Calculated properties

diffusion of Re along the Σ9 (221)[1-10] symmetric tilt grain boundary of fcc Ir
functional: DFT (r2SCAN)
remark: this method missed its lab check
migration barrier of the pair of substitutional Re and a vacancy on Ir sites (along [1-10]): 2.15 eV
migration barrier of the pair of substitutional Re and a vacancy on Ir sites (along [11-4]): 2.15 eV
migration barrier of the Re interstitial or interstitialcy (along [1-10]): 1.78 eV
migration barrier of the Re interstitial or interstitialcy (along [11-4]): 2.09 eV

monoclinic HfO2, hafnium–oxygen divacancy (V_Hf–V_O), on the O site with 3 Hf neighbours at a mean 2.08 Å, net spin 1 μB at charge +1 and 0 μB at charge 0
functional: hybrid DFT (HSE06)
remark: the carrier changes its orbital on the way; the host also self-traps holes; such barriers missed their lab check, and real ones can be far lower
Marcus capture barrier (hole capture at charge 0): 0.00 eV